Computed values

## MgCo₂Si (P4/mmm)
DFT (r2SCAN) results
lightness in the CIE L*a*b* color space: 79
a*: 0.00
yellowness (b*): 9
CIELAB chroma C*: 9